Computed values

TaMo₃ (space group P4/mmm, No. 123), neutral Mo vacancy (VMo) (next to 4 Mo and 4 Ta), supercell of 32 atoms; r2SCAN; mean outward shift of the defect site's first shell of neighbours -0.038 Å; largest shift of a host atom 0.059 Å
Ca₃Zn₂Ge₄(010) (space group C2/m, No. 12), 4.2 Å thick; HSE06; work function 3.19 eV
NbS2 (space group R-3m), sheet, 1 layer; LDA; work function 5.55 eV
Bi₂Sb₂Ga₂Te₉ (space group C2/m, No. 12), 2D slab, number of layers: 1; HSE06; theoretical smallest direct gap 0.797 eV
CaCu4Si3 (space group P4/mmm), neutral Cu vacancy, 32-atom cell, from the pure elements; r2SCAN+D3(BJ); defect formation energy 1.45 eV
RbKS (space group Pnma, No. 62), Na on the Rb site (NaRb), 1 out of 8; r2SCAN; lattice constant a 8.084 Å; lattice constant b 5.002 Å; lattice constant c 9.499 Å; mean distance from the doped site to its 11 nearest neighbours 3.587 Å; change in volume per atom -1.523 %
Sr₃Ga₂GeSi (space group C2, No. 5), As on the Ge site (AsGe), 1 out of 5; PBEsol; substitution energy -0.62 eV
Y₄As₃Sb (space group Cmmm, No. 65), Ge on the Sb site (GeSb), 1 out of 4; LDA; density of states within about 0.4 eV of the Fermi level 0.223 states/eV per atom
AlB2AsPSb (space group Cm); PET-OMAD-S (machine-learned potential); shear modulus (Hill average) 57.16 GPa; Young's modulus (Hill average) 143.6 GPa; highest zone-centre vibration of the computed cell 693.8 cm⁻¹; energy of mixing from AlB2P2Sb and AlB2As2Sb in the P3m1 structure 0.407 meV/atom; Poisson's ratio (Hill average) 0.257; Vickers hardness (empirical estimate) 8.631 GPa
PtB (platinum monoboride) (space group R-3m, No. 166), Pd on the Pt site (PdPt), 1 out of 14; PET-OMat-S (machine-learned potential); substitution energy 0.36 eV
Pd₁₂Bi₁₁AsSb₄ (space group P1, No. 1); MS-B86bl; density of states within about 0.4 eV of the Fermi level 0.462 states/eV per atom
HfPd2Cu (space group I4/mmm); r2SCAN+SOC; density of states within about 0.2 eV of the Fermi level 0.360 states/eV per atom; mean Fermi velocity 5.578 10⁵ m/s
Hf₅S₃Se₅Te₂ (space group P3m1, No. 156), neutral Se interstitial (Seᵢ), 45-site supercell, all Δμ = 0 relative to the elemental phases; r2SCAN+rVV10; defect formation energy 1.72 eV
BaGaAlSe₄ (space group P4/nbm, No. 125); r2SCAN; mean electron mass 0.34 m_e
Fe₄Ni₅(100) (space group I4/mmm, No. 139), 11.3 Å thick; r2SCAN; surface energy 2.57 J/m2
LaPd₂Ga(11-20) (space group R-3m, No. 166), 4.4 Å thick; r2SCAN; mean distance to the nearest neighbour 2.626 Å; distance between the film's outermost nuclei 2.130 Å; shortest distance between two atoms 2.530 Å